Computed values

At the DFT-r2SCAN level, InRhF6 (R-3) shows a 1D u_rms(In) at 298 K of 0.083 Å, a 1D u_rms(Rh) at 298 K of 0.075 Å and a 1D u_rms(F) at 298 K of 0.112 Å. At the r2SCAN+rVV10 level, RbPrTe4 (P4/nbm) shows a 1D u_rms(Rb) at 298 K of 0.157 Å, a 1D u_rms(Pr) at 298 K of 0.113 Å and a 1D u_rms(Te) at 298 K of 0.124 Å. At the DFT-r2SCAN level, Ru2O5 (C2/m) shows a 1D u_rms(Ru) at 298 K of 0.063 Å and a 1D u_rms(O) at 298 K of 0.084 Å. At the DFT-r2SCAN level, Ba2ZnGe2OS6 (P-42_1m) shows a 1D u_rms(Ba) at 298 K of 0.111 Å, a 1D u_rms(Zn) at 298 K of 0.109 Å, a 1D u_rms(Ge) at 298 K of 0.093 Å, a 1D u_rms(O) at 298 K of 0.115 Å and a 1D u_rms(S) at 298 K of 0.111 Å. According to r2SCAN+rVV10, EuAl2Cl8 (P2/c) has a 1D u_rms(Eu) at 298 K of 0.160 Å, a 1D u_rms(Al) at 298 K of 0.154 Å and a 1D u_rms(Cl) at 298 K of 0.180 Å. At the r2SCAN+rVV10 level, RbLaSeS (R3m) shows a 1D u_rms(Rb) at 298 K of 0.131 Å, a 1D u_rms(La) at 298 K of 0.094 Å, a 1D u_rms(Se) at 298 K of 0.103 Å and a 1D u_rms(S) at 298 K of 0.104 Å. According to DFT-r2SCAN, MoN (P6_3/mmc) has a 1D u_rms(Mo) at 298 K of 0.048 Å and a 1D u_rms(N) at 298 K of 0.058 Å. At the DFT-r2SCAN level, Li2Cu3(SeO3)2(SeO4)2 (C2/c) shows a 1D u_rms(Li) at 298 K of 0.131 Å, a 1D u_rms(Cu) at 298 K of 0.103 Å, a 1D u_rms(Se) at 298 K of 0.094 Å and a 1D u_rms(O) at 298 K of 0.116 Å. At the DFT-r2SCAN level, Sc3Ni20B6 (Fm-3m) shows a 1D u_rms(Sc) at 298 K of 0.069 Å, a 1D u_rms(Ni) at 298 K of 0.066 Å and a 1D u_rms(B) at 298 K of 0.074 Å. At the DFT-r2SCAN level, MgCr4Se8 (F-43m) shows a 1D u_rms(Mg) at 298 K of 0.110 Å, a 1D u_rms(Cr) at 298 K of 0.105 Å and a 1D u_rms(Se) at 298 K of 0.103 Å. According to r2SCAN+U+rVV10, VO(OH)2 (C2/c) has a 1D u_rms(V) at 298 K of 0.069 Å, a 1D u_rms(O) at 298 K of 0.087 Å and a 1D u_rms(H) at 298 K of 0.135 Å. According to DFT-r2SCAN, Li2B4O7 (I4_1cd) has a 1D u_rms(Li) at 298 K of 0.130 Å, a 1D u_rms(B) at 298 K of 0.079 Å and a 1D u_rms(O) at 298 K of 0.089 Å. According to DFT-r2SCAN, YbGa2 (P6_3/mmc) has a 1D u_rms(Yb) at 298 K of 0.089 Å and a 1D u_rms(Ga) at 298 K of 0.091 Å. According to DFT-r2SCAN, Sr2PtSnO6 (P2_1/c) has a 1D u_rms(Sr) at 298 K of 0.080 Å, a 1D u_rms(Pt) at 298 K of 0.050 Å, a 1D u_rms(Sn) at 298 K of 0.055 Å and a 1D u_rms(O) at 298 K of 0.089 Å. According to r2SCAN+rVV10, KHCO3 (P2_1/c) has a 1D u_rms(K) at 298 K of 0.138 Å, a 1D u_rms(H) at 298 K of 0.172 Å, a 1D u_rms(C) at 298 K of 0.126 Å and a 1D u_rms(O) at 298 K of 0.149 Å. At the r2SCAN+U level, MgNiSiO4 (Pnma) shows a 1D u_rms(Mg) at 298 K of 0.071 Å, a 1D u_rms(Ni) at 298 K of 0.065 Å, a 1D u_rms(Si) at 298 K of 0.059 Å and a 1D u_rms(O) at 298 K of 0.071 Å.